{"formula": "amorphous Ga-Zn-O with Ga:Zn = 2:1", "case": "Zn atom (bonded to 5 O; to 3 O without the defect; 2.59 Å from the defect) at interstitial H (charge +1; as a hydroxyl; nearest metals Zn at 2.4 Å, Ga at 2.4 Å, Ga at 2.6 Å, Zn at 2.6 Å and Ga at 2.8 Å)", "xc": "LAK on r2SCAN geometries", "remark": "such values missed their lab check; a learned potential made the glass; includes a lasting rearrangement of the glass", "C_Q (e²qQ/h) of ⁶⁷Zn [MHz]": 28.3}